Calculated properties

Q: What does GGA-PBEsol give for the (100) face of orthorhombic HgSe (Pmmn, No. 59) (6.5 Å thick film)?
A: The surface energy is 0.21 J/m².

Task: estimate the PBEsol+DMFT result for trigonal AlCoFe₇Nb₃ (P3m1, No. 156) (remark: not the ground state).
Answer: largest lasting moment of a d shell in the paramagnet 0.983 μB and largest instantaneous moment of a d shell 2.042 μB